Q: What does DFT-r2SCAN give for a neutral cadmium monovacancy (VCd) (site 6 of 6) in Cd6HgTe7 (R3m) (42-atom cell)?
A: The calculated max. energy gap near E_F is 0.639 eV and the calculated energy separation between the highest filled and lowest empty states is 0.000 eV.

Task: estimate the r2SCAN+rVV10 result for Cs2PbO2 (P-1).
Answer: calculated max. energy gap near E_F 2.097 eV and calculated energy separation between the highest filled and lowest empty states 2.097 eV

Q: What does r2SCAN+SOC give for phosphorus-site tin (SnP) in Al8PAs6Sb (Pmm2) (1 in 4)?
A: The calculated max. energy gap near E_F is 0.797 eV and the calculated energy separation between the highest filled and lowest empty states is 0.000 eV.

Q: What does DFT-HSE06 give for strontium-site potassium (KSr) (3-fold site) in Sr7H12Cl2 (P-6) (1 in 14)?
A: The calculated max. energy gap near E_F is 4.873 eV and the calculated energy separation between the highest filled and lowest empty states is 0.000 eV.